tetragonal Cu9Ag (No. 83) by PBEsol (remark: without LO-TO splitting) -> top zone-centre optical mode 247 cm⁻¹
monoclinic Y6PSe3S2 (No. 12) by PBEsol (remark: without LO-TO splitting) -> top zone-centre optical mode 339 cm⁻¹